DFT results

r²SCAN ΔSCF on r²SCAN+rVV10 geometries gives a surface Rh atom (bonded to 9 Rh, and to Cl and W of the adsorbate; 0.1 Å above the adsorbate-free surface's top heavy atom; one of 2 alike) beside reacted WCl6 (split into Cl5W (on Rh) and Cl (on Rh)) on clean (111) surface of rhodium (coverage 1.01 per nm²) (remark: its lab check passed, but had no case like this; other products may be lower) a Rh 3d5/2 core-electron binding energy (CEBE) from E_F on a scale anchored to one measured line of 307.09 eV, a ΔBE(Rh 3d5/2) vs. the substrate peak of -0.13 eV, an initial-state component of the Rh 3d5/2 binding energy shift with respect to the substrate line of -0.23 eV and a core-hole screening contribution to the Rh 3d5/2 BE shift relative to the substrate signal of 0.10 eV.